Formula & Symmetry & Theory & Remark & net spin moment [μB/atom] \\
\hline
AgIr$_{3}$La$_{6}$ & Cm & r²SCAN & - & 0.00 \\
Ag$_{16}$S$_{24}$Si$_{7}$Zr & P1 & r2SCANh & - & 0.00 \\
MnPrSi & P4/nmm & r²SCAN & 4f moments left out & 0.22 \\
MgO$_{6}$Ru$_{2}$ & P4$_{2}$/mnm & r²SCAN & - & 0.00 \\
Co$_{7}$PdSi$_{16}$ & Fm$\bar{3}$m & r²SCAN & - & 0.00 \\
cubic O$_{2}$Zn & - & r²SCAN & - & 0.00 \\
Ho$_{4}$In$_{21}$Pd$_{10}$ & C2/m & r²SCAN & 4f moments left out & 0.00 \\
Bi$_{2}$S$_{5}$Sr$_{2}$ & Pnma & r²SCAN & - & 0.00 \\
Ba$_{3}$In$_{5}$Pd$_{6}$ & Pmmn & r²SCAN & - & 0.00 \\
Al$_{2}$GeMn$_{3}$ & C2/m & r²SCAN & - & 0.00 \\
As$_{2}$GaK$_{2}$Na & Ibam & r2SCAN+rVV10 & - & 0.00 \\
Al$_{2}$Hf$_{3}$Pd$_{3}$ & C2/m & r²SCAN & - & 0.00 \\
VWZr & Imma & r²SCAN & the magnetic order is undecided & 0.00 \\
Ir$_{6}$MoO$_{36}$Sc$_{17}$ & P1 & r²SCAN & the magnetic order is undecided & 0.05 \\
Y2Mo4O15 & P21/c & HSE & - & 0.00 \\
Nb$_{4}$SiZn & P4/mcc & r²SCAN & - & 0.00 \\